DFT results

- B3 BeSe: diffusion Monte Carlo on cohesion (with LDA's fixed nodes) cohesive energy by diffusion Monte Carlo 3.96 eV per atom; vs measured: cohesive energy = 725 kJ/mol (heats of formation)
- SbSI (Pnma): diffusion Monte Carlo on cohesion (with LDA's fixed nodes) cohesive energy by diffusion Monte Carlo 2.68 eV per atom
- Zr3O3N2 (Cmcm): diffusion Monte Carlo on cohesion (with LDA's fixed nodes) cohesive energy by diffusion Monte Carlo 7.52 eV per atom
- ordered Ba₀.₅Sr₀.₅I₂ (P2₁/m): diffusion Monte Carlo on cohesion (with LDA's fixed nodes) cohesive energy by diffusion Monte Carlo 3.66 eV per atom
- YAlO3 (Pnma): diffusion Monte Carlo on cohesion (with LDA's fixed nodes) cohesive energy by diffusion Monte Carlo 6.97 eV per atom
- 1T-ZrS₂: diffusion Monte Carlo on cohesion (with LDA's fixed nodes) cohesive energy by diffusion Monte Carlo 5.68 eV per atom; vs measured: cohesive energy = 5.98 eV per atom (heats of formation)
- NaCl-type BaO: diffusion Monte Carlo on cohesion (with LDA's fixed nodes) cohesive energy by diffusion Monte Carlo 5.01 eV per atom; vs measured: cohesive energy = 5.09 eV per atom
- MgBe₂P₂ (magnesium beryllium phosphide) (P3̄m1): diffusion Monte Carlo on cohesion (with LDA's fixed nodes) cohesive energy by diffusion Monte Carlo 3.53 eV per atom